DFT-PBEsol predicts that antisite disorder in Ni3Al (space group Pm-3m) (long-range order parameter 0.90, where 1 is ordered and 0 random, begun with parallel moments) (remark: any ferromagnetism of this host is weak, and may not be real) has a mean size of an atom's magnetic moment of 0.16 μB and a largest size of an atom's magnetic moment of 0.72 μB.

LDA on PBEsol geometries gives randomly placed interstitial O atoms in Co2Si (space group Pnma) (12.0 per 100 lattice sites, begun with parallel moments) (remark: any ferromagnetism of this host is weak, and may not be real) a mean size of an atom's magnetic moment of 0.34 μB and a largest size of an atom's magnetic moment of 1.02 μB.